Computed values

At the LAK on r2SCAN geometries level, C2/m β-Ga2O3 with 8.33% V-for-Ga substitution (3.2×10²¹ dopants per cm³) (ordered array of neutral impurities, 6 nearest-neighbor O, pure host's r2SCAN lattice, spin-orbit coupling neglected) (remark: not checked against measurements) shows a calculated mean energy of the second-lowest majority-spin impurity band in the gap (above the valence band edge) of 2.26 eV, a calculated bottom of the second-lowest majority-spin impurity band in the gap (above the valence band edge) of 2.22 eV, a calculated top of the second-lowest majority-spin impurity band in the gap (above the valence band edge) of 2.32 eV, a filling of the second-lowest majority-spin impurity band in the gap of 100 %, a share on V of the second-lowest majority-spin impurity band in the gap of 85 % and a share on V's neighbors of the second-lowest majority-spin impurity band in the gap of 10 %.
At the TASK on r2SCAN geometries level, InGaZnO4 (R3m) with Mn on 11.1% of the Zn sites (1.4×10²¹ cm⁻³) (crystal with Ga and Zn in separate layers, periodic array of neutral dopants, at the undoped r2SCAN lattice, no spin-orbit coupling) (remark: not checked against measurements; the valence band edge is ill-defined) shows a calculated mean energy of the second-lowest majority-spin impurity band in the gap (above the valence band edge) of 1.06 eV, a calculated bottom of the second-lowest majority-spin impurity band in the gap (above the valence band edge) of 1.00 eV, a calculated top of the second-lowest majority-spin impurity band in the gap (above the valence band edge) of 1.12 eV, a filling of the second-lowest majority-spin impurity band in the gap of 100 %, a share on Mn of the second-lowest majority-spin impurity band in the gap of 65 % and a share on Mn's neighbors of the second-lowest majority-spin impurity band in the gap of 25 %.
According to LAK on r2SCAN geometries, heavily oxygen-doped 3C-SiC (F-43m, doping concentration 1.5×10²¹ cm⁻³, 3.12% Si-site substitution) (non-SOC calculation, ordered array of charge-neutral dopants, local symmetry C2v, undoped lattice constants from r2SCAN) (remark: not checked against measurements) has a calculated mean energy of the second-lowest majority-spin impurity band in the gap (above the valence band edge) of 0.60 eV, a calculated bottom of the second-lowest majority-spin impurity band in the gap (above the valence band edge) of 0.49 eV, a calculated top of the second-lowest majority-spin impurity band in the gap (above the valence band edge) of 0.77 eV, a filling of the second-lowest majority-spin impurity band in the gap of 100 %, a share on O of the second-lowest majority-spin impurity band in the gap of 23 % and a share on O's neighbors of the second-lowest majority-spin impurity band in the gap of 44 %.